Relaxed structures from a DFT study of Si on Hf's site next to W on Hf's site in HfZrO4 (Pc)

They can include metastable forms and reference structures, such as a clean host or a free molecule. Learned potentials proposed many of the starting structures, and made any amorphous part.

A periodic cell (Hf22O96SiWZr24, charge +1, net moment 1 μB), relaxed in r2SCAN:
144
Lattice="-5.2808 -10.1022 5.078 -5.2348 5.0511 -10.1561 5.2962 -5.0511 -10.1561" pbc="T T T"
Zr -0.084 -1.169 -17.81
O -1.714 -5.203 -16.597
O -1.362 0.079 -16.471
O -0.613 -2.406 -15.993
Si 0.569 -3.376 -15.393
W -2.436 -6.21 -15.192
Hf -2.416 -1.225 -15.193
O -3.82 -5.337 -13.984
O -1.287 -4.896 -14.028
O -3.765 -0.214 -13.953
O -1.12 0.145 -13.953
O 0.718 -2.95 -13.776
O -1.935 -7.213 -13.53
O -4.548 -7.951 -13.403
O -4.524 -2.909 -13.431
O -1.882 -2.177 -13.401
Zr -0.108 -6.153 -12.79
Zr -2.76 -8.91 -12.686
Zr -5.416 -6.252 -12.687
Zr -2.741 -3.912 -12.744
Zr 2.54 -3.911 -12.713
Zr -0.103 -1.229 -12.687
Zr -2.73 1.175 -12.679
O -4.011 -10.275 -11.409
O -1.357 -9.883 -11.412
O -4.015 -5.244 -11.43
O 1.238 -5.219 -11.405
O 3.875 -4.875 -11.407
O -1.363 -4.85 -11.445
O -4.012 -0.192 -11.367
O -1.377 0.163 -11.41
O 1.848 -2.788 -11.04
O -3.325 -7.904 -10.877
O -5.987 -7.294 -10.898
O -0.703 -7.237 -10.94
O -3.326 -2.864 -10.872
O -5.97 -2.213 -10.897
O -0.707 -2.204 -10.9
O -3.327 2.211 -10.897
Hf 0.208 -8.882 -10.17
Hf -2.417 -6.217 -10.181
Hf -5.056 -3.868 -10.151
Hf 0.193 -3.876 -10.157
Hf -2.364 -11.172 -10.121
Hf -5.062 -8.931 -10.145
Hf 2.83 -6.223 -10.145
Hf -2.444 -1.192 -10.146
Hf -5.066 1.174 -10.131
O -3.79 -10.289 -8.868
O -1.156 -9.89 -8.873
O -3.809 -5.235 -8.893
O 1.461 -5.216 -8.884
O -6.435 -4.878 -8.881
O -1.185 -4.858 -8.904
O 4.092 -4.854 -8.888
O -1.188 0.201 -8.869
O -3.802 -0.213 -8.775
O -6.419 0.209 -8.838
O -1.907 -12.296 -8.382
O -4.55 -7.919 -8.358
O 0.715 -7.899 -8.359
O -7.161 -7.242 -8.351
O -1.914 -7.216 -8.373
O 0.737 -2.859 -8.371
O -7.132 -2.192 -8.364
O -1.892 -2.189 -8.369
O -4.506 2.224 -8.4
O 3.36 -7.21 -8.334
O -4.567 -2.862 -8.346
Zr -0.141 -11.287 -7.593
Zr -2.779 -8.885 -7.596
Zr 2.46 -8.895 -7.607
Zr -5.389 -6.227 -7.604
Zr -0.15 -6.211 -7.618
Zr -8.003 -3.855 -7.62
Zr 2.502 -3.878 -7.583
Zr -2.798 -3.847 -7.633
Zr -0.155 -1.194 -7.602
Zr -2.771 1.213 -7.622
Zr -5.423 -1.158 -7.499
O -4.066 -10.262 -6.331
O 1.114 -10.267 -6.286
O -1.46 -9.927 -6.324
O -9.285 -5.175 -6.313
O -4.029 -5.186 -6.32
O 1.224 -5.249 -6.32
O -6.663 -4.848 -6.323
O -1.418 -4.842 -6.328
O -1.533 0.145 -6.303
O -4.448 0.289 -6.169
O -3.447 -2.688 -5.892
O -0.765 -12.32 -5.805
O -3.366 -7.876 -5.805
O 1.924 -7.922 -5.78
O -0.731 -7.252 -5.828
O -5.98 -7.238 -5.797
O 1.923 -2.865 -5.796
O -8.627 -2.736 -5.794
O -0.703 -2.222 -5.789
O -3.317 2.34 -5.83
O -6.036 -2.183 -5.703
Hf 0.172 -13.947 -5.064
Hf -2.492 -11.281 -5.087
Hf -5.096 -8.924 -5.069
Hf 0.129 -8.922 -5.067
Hf -7.71 -6.222 -5.076
Hf -2.445 -6.217 -5.073
Hf 0.191 -3.893 -5.061
Hf -5.09 -3.865 -5.047
Hf -2.405 -1.225 -4.971
O -3.84 -10.284 -3.8
O -1.214 -9.927 -3.801
O -9.085 -5.226 -3.803
O -3.819 -5.226 -3.806
O -6.461 -4.86 -3.8
O -1.174 -4.894 -3.793
O -1.131 0.16 -3.78
O -3.727 -0.288 -3.725
O -1.947 -12.303 -3.3
O -4.557 -7.918 -3.265
O -7.184 -7.223 -3.28
O -1.92 -7.242 -3.281
O -4.555 -2.874 -3.262
O 0.733 -2.891 -3.268
O -1.854 -2.237 -3.256
Zr -2.792 -8.917 -2.52
Zr -0.141 -6.262 -2.514
Zr -5.402 -6.233 -2.531
Zr -2.78 -3.89 -2.505
Zr -0.095 -1.202 -2.497
O -4.096 -10.271 -1.236
O -1.433 -9.943 -1.246
O -4.042 -5.232 -1.243
O -1.404 -4.87 -1.229
O -3.356 -7.897 -0.7
O -5.997 -7.25 -0.735
O -3.341 -2.854 -0.706
O -0.71 -2.191 -0.694
Hf -2.469 -11.286 0.018
Hf -5.094 -8.902 0.028
Hf -2.448 -6.225 0.038
O -3.812 -10.287 1.291
O -3.836 -5.231 1.289
O -4.558 -7.916 1.813

A periodic cell (Hf22O96SiWZr24, net moment 2 μB), relaxed in r2SCAN:
144
Lattice="-5.2808 -10.1022 5.078 -5.2348 5.0511 -10.1561 5.2962 -5.0511 -10.1561" pbc="T T T"
Zr -0.085 -1.171 -17.807
O -1.651 -5.116 -16.603
O -1.365 0.078 -16.465
O -0.601 -2.398 -15.98
Si 0.573 -3.384 -15.387
W -2.44 -6.21 -15.173
Hf -2.415 -1.231 -15.19
O -3.868 -5.302 -13.975
O -1.266 -4.882 -14.004
O -3.761 -0.208 -13.956
O -1.118 0.144 -13.949
O 0.726 -2.949 -13.77
O -1.901 -7.24 -13.493
O -4.551 -7.948 -13.395
O -4.522 -2.892 -13.438
O -1.881 -2.177 -13.396
Zr -0.12 -6.155 -12.783
Zr -2.743 -3.926 -12.751
Zr -2.758 -8.901 -12.69
Zr -5.415 -6.238 -12.693
Zr 2.54 -3.911 -12.705
Zr -0.104 -1.235 -12.686
Zr -2.726 1.172 -12.68
O -4.015 -10.277 -11.401
O -1.354 -9.88 -11.415
O -4.015 -5.246 -11.42
O 1.238 -5.217 -11.395
O 3.876 -4.88 -11.406
O -1.367 -4.846 -11.43
O -4.011 -0.199 -11.373
O -1.377 0.157 -11.41
O 1.847 -2.787 -11.033
O -3.32 -7.911 -10.861
O -5.985 -7.29 -10.896
O -0.697 -7.23 -10.914
O -3.323 -2.866 -10.869
O -5.969 -2.213 -10.904
O -0.703 -2.203 -10.893
O -3.316 2.192 -10.887
Hf 0.215 -8.88 -10.164
Hf -2.418 -6.217 -10.174
Hf 0.191 -3.882 -10.151
Hf -2.367 -11.169 -10.123
Hf -5.062 -8.929 -10.145
Hf 2.834 -6.227 -10.136
Hf -5.055 -3.862 -10.142
Hf -2.447 -1.196 -10.145
Hf -5.063 1.172 -10.141
O -3.792 -10.29 -8.864
O -1.161 -9.886 -8.875
O -3.806 -5.236 -8.887
O 1.464 -5.215 -8.878
O -6.427 -4.884 -8.883
O -1.182 -4.861 -8.896
O 4.089 -4.856 -8.878
O -6.423 0.207 -8.876
O -1.19 0.2 -8.87
O -3.803 -0.211 -8.778
O -1.915 -12.292 -8.38
O -4.554 -7.922 -8.352
O 0.71 -7.898 -8.36
O -7.163 -7.246 -8.352
O -1.923 -7.211 -8.357
O 0.736 -2.861 -8.363
O -7.146 -2.189 -8.384
O -1.89 -2.188 -8.366
O -4.511 2.217 -8.398
O 3.366 -7.216 -8.332
O -4.566 -2.859 -8.347
Zr -0.141 -11.284 -7.598
Zr -2.781 -8.885 -7.595
Zr 2.484 -8.926 -7.594
Zr -5.393 -6.224 -7.604
Zr -0.145 -6.221 -7.613
Zr 2.507 -3.877 -7.581
Zr -8.015 -3.827 -7.583
Zr -2.804 -3.843 -7.629
Zr -0.153 -1.192 -7.601
Zr -2.773 1.209 -7.622
Zr -5.455 -1.137 -7.496
O -4.065 -10.263 -6.331
O 1.123 -10.274 -6.31
O -1.457 -9.926 -6.326
O -9.291 -5.224 -6.308
O -4.034 -5.187 -6.32
O 1.223 -5.243 -6.319
O -6.669 -4.874 -6.327
O -1.42 -4.837 -6.328
O -1.52 0.152 -6.306
O -4.4 0.274 -6.152
O -3.431 -2.7 -5.881
O -0.769 -12.317 -5.803
O -3.366 -7.88 -5.799
O 1.917 -7.914 -5.779
O -0.731 -7.25 -5.82
O -5.982 -7.248 -5.798
O 1.927 -2.86 -5.791
O -8.648 -2.827 -5.784
O -6.044 -2.222 -5.77
O -0.699 -2.211 -5.786
O -3.316 2.342 -5.829
Hf 0.188 -13.948 -5.068
Hf -2.49 -11.28 -5.088
Hf -5.099 -8.927 -5.07
Hf 0.143 -8.934 -5.071
Hf -7.715 -6.226 -5.075
Hf -2.444 -6.215 -5.077
Hf -5.102 -3.856 -5.055
Hf 0.192 -3.886 -5.064
Hf -2.416 -1.211 -4.977
O -3.847 -10.289 -3.8
O -1.233 -9.913 -3.805
O -9.088 -5.233 -3.796
O -3.817 -5.232 -3.808
O -6.458 -4.871 -3.806
O -1.173 -4.891 -3.803
O -1.135 0.166 -3.784
O -3.722 -0.29 -3.708
O -1.949 -12.297 -3.298
O -4.563 -7.923 -3.266
O -7.186 -7.225 -3.273
O -1.928 -7.234 -3.277
O -4.548 -2.874 -3.272
O 0.734 -2.892 -3.263
O -1.855 -2.236 -3.267
Zr -2.795 -8.916 -2.526
Zr -0.142 -6.26 -2.522
Zr -5.402 -6.23 -2.534
Zr -2.783 -3.886 -2.519
Zr -0.099 -1.2 -2.505
O -4.041 -5.228 -1.251
O -4.09 -10.272 -1.236
O -1.432 -9.938 -1.249
O -1.403 -4.868 -1.248
O -3.361 -7.894 -0.711
O -5.995 -7.245 -0.73
O -3.339 -2.852 -0.713
O -0.712 -2.197 -0.7
Hf -2.465 -11.276 0.024
Hf -5.089 -8.901 0.027
Hf -2.449 -6.22 0.02
O -3.81 -10.277 1.296
O -3.839 -5.236 1.275
O -4.569 -7.915 1.81
